compound & symmetry & method & remark & energy of formation [eV per atom] & observed \\
\hline
Ca$_2$IrCuN$_2$ & Pmmm, orthorhombic & PBEsol & - & -0.6 & - \\
AuSn$_2$ & R$\bar{3}$m, rhombohedral & rMS-RPBEl & doubtful: it includes the strain energy of another functional's geometry & -0.2 & AuSn2 (ε, Pbca): formation enthalpy -42.43 kJ/mol, or -0.1466 eV/atom (273 K) \\
K$_2$GaBC$_2$ & C2/m, monoclinic & HSE06 & - & 0.5 & - \\
WTiSi2 & P4mm & PBEsol & - & -0.4 & - \\
Ti$_2$S$_2$SeTe & P3m1, trigonal & rVV10 & - & -1.2 & - \\
YCu$_3$Zn$_2$ & Cmmm, orthorhombic & LDA & doubtful: it includes the strain energy of another functional's geometry & -0.3 & - \\
BaCaCdO$_3$ & Cmcm, orthorhombic & r2SCAN & - & -2.2 & - \\
Nb$_2$MoRh & Fm$\bar{3}$m, cubic & PBEsol & - & -0.2 & - \\